{"formula": "LiAg2NbSe3S", "sg": "Cm", "xc": "r²SCAN", "conduction-band effective mass [mₑ]": 1.24}